Simulation summary

* intermetallic Y₃Pt₇Ga₄ [C2/m]: DFT (r2SCAN) formation enthalpy -1.08 eV/atom
* Ac₄O₂S₃F₂ [P3̄m1]: DFT (r2SCAN) E_above_hull 11 meV per atom, cohesive energy E_c 6.22 eV/atom, ρ 7.42 g cm⁻³, formation energy E_f calculated with spin–orbit coupling (SOC) -3.451 eV/atom